Computed values

r²SCAN+rVV10 run on Ba2Ag3Sb5 in C2/c finished: volume per atom = 28.7 A^3/atom
DFT-r2SCAN run on ScNb2Rh9 in P4/mmm finished: volume per atom = 14.6 A^3/atom